{"compound": "K3PaNp2O9", "space_group": "C2", "method": "r2SCAN+U", "cell volume per atom [A^3/atom]": 16}
{"compound": "BiCuW2O8", "space_group": "P-1", "method": "r2SCAN shifted to the HSE06 gap", "calculated blueshift of the absorption onset from the bandgap [eV]": 0.20, "energy at which direct absorption first reaches 10 per micrometre [eV]": 2.77, "optical absorption coefficient for vertical transitions at a wavelength of 589 nm [per μm]": 0.00, "photovoltaic efficiency limit of a 0.5 μm film from direct optical transitions [%]": 10.9}
{"compound": "KYbAsS4", "space_group": "P21/m", "method": "r2SCAN+rVV10", "magnitude of the As quadrupole coupling constant [MHz]": 5.42, "As NQR frequency ν_NQR (highest line) [MHz]": 2.71}
{"compound": "Bi3AsO7", "space_group": "C2221", "method": "r²SCAN", "mean Bader atomic volume of bismuth [Å^3]": 17.5, "mean Bader atomic volume of arsenic [Å^3]": 6.5, "mean Bader atomic volume of oxygen [Å^3]": 13.4}